First-principles data

- (301) NZr2 surface [P4_2/mnm]: DFT-PBEsol work function Φ 3.15 eV
- (310) AlCuZr4 surface [I422]: DFT (r2SCAN) work function Φ 3.85 eV